DFT results

Im-3m Li(110) on P63/mmc PtSn(10-10) was studied in r2SCAN+rVV10, where its work of separation equals 2.07 J m-2, its d_min (film–substrate) equals 2.59 Å and its Φ(Li) − Φ(PtSn) equals -1.19 eV.
Im-3m Nb(110) on C2/c Y2GeO5(20-1) was studied in r2SCAN+rVV10 (remark: this method failed a lab check: work of separation), where its work of separation equals 1.92 J m-2.
P63/mmc WS2(0001) on I4/mmm Sr2TiO4(001) was studied in r2SCAN+rVV10 with HSE06 band edges, where its valence band discontinuity ΔEv (positive if higher in WS₂) equals -0.213 eV and its conduction band discontinuity ΔEc (positive if higher in WS₂) equals -2.24 eV.
a MgB₄(001)/SnS(100) heterostructure was studied in r2SCAN+rVV10 with HSE06 band edges, where its valence band discontinuity ΔEv (positive if higher in MgB₄) equals 0.976 eV and its conduction band discontinuity ΔEc (positive if higher in MgB₄) equals 0.421 eV.